Computed values

compound, space group, theory, computed smallest direct gap [eV]
Sr2LaNbO6, "I4/m, #87", RS-DDH, 5.410